According to r2SCAN+rVV10, LiMg2InTe3 (space group No. 156) has a formation energy of -0.82 eV per atom.